Computed values

CuSbTe in Pnma, copper-site iron (FeCu), substituted fraction x = 1/8 / BEEF-vdW (remark: doubtful: the moment doesn't fit the electron count, so bands are partly filled on this k-mesh) / net spin moment of the cell: 2.697 μB / largest spin moment on one atom: 2.628 μB
Cs₃H₂Br in P3̄m1, neutral hydrogen self-interstitial (Hᵢ), cell size N_atoms = 24 / BLYP / net spin moment of the cell: 1 μB / largest spin moment on one atom: 0.015 μB
SrIn₅ in P6/mmm, neutral interstitial oxygen (Oᵢ), 36-atom supercell, Sr-rich conditions / SevenNet-l3i5 (machine-learned potential) / formation energy: -2.79 eV
Rb₂AgBr₃ in Pnma, neutral silver-site vacancy (VAg), 48 atoms per supercell, pure elements as reference / r2SCAN / formation energy: 1.60 eV
LaScCu4 in P6/mmm / TM (remark: doubtful: it includes the strain energy of another functional's geometry) / formation energy: -0.14 eV per atom
Mg₂ZnO₃ in P3̄m1, zinc-site aluminum (AlZn), substituted fraction x = 1/4 / PBEsol / computed widest gap near the Fermi level: 2.958 eV / computed gap between filled and empty levels: 0.000 eV
K₂VBr₆, slab cut parallel to the (111) plane, around 12 Å in thickness, indices relative to the ordered structure's axes, outermost K exchanged for Cs / HSE06 / net magnetic moment: 0.11 μB per atom
(100)-oriented SrPtAgGa₂ surface in P4/nmm, 4.4 Å thick layer / HSE06 / computed band gap: 0.00 eV
MnS₂ in R3̄m, 2D sheet, 1-layer slab / LDA / work function: 6.02 eV
LaPtAlSi₂ in I4mm / HSEsol / density of states within about 0.4 eV of the Fermi level: 0.274 states/eV per atom
(001)-oriented NaCl-type NpS surface, 8.1 Å thick layer / PBEsol / mean distance to the nearest neighbour: 2.652 Å / distance between the film's outermost nuclei: 5.735 Å / shortest distance between two atoms: 2.585 Å
SrCaTi₂O₆ in I4̄2m, neutral strontium antisite on the calcium site (SrCa), 40 atoms per supercell, pure elements as reference / MACE-MPA-0 (machine-learned potential) / formation energy: -0.08 eV
Hf₂MoO₆ in P1̄, molybdenum-site iron (FeMo), substituted fraction x = 1/4 / PBEsol / net spin moment of the cell: 8 μB / largest spin moment on one atom: 3.416 μB
Zr2AuAl2 in P4/mbm / PBEsol / density of states within about 0.2 eV of the Fermi level: 0.365 states/eV per atom / shear modulus (Hill average): 82.67 GPa / Young's modulus (Hill average): 203.8 GPa / elastic constant C11: 223.2 GPa / elastic constant C12: 97.32 GPa / elastic constant C13: 81.11 GPa
(001)-oriented Hf₂CrN₃ surface in I4/mmm, 19.7 Å thick layer / PBEsol+DMFT / largest lasting moment of a d shell in the paramagnet: 2.815 μB / largest instantaneous moment of a d shell: 3.161 μB
Ti8C4O3 in C2/m / HISS / density of states within about 0.4 eV of the Fermi level: 0.304 states/eV per atom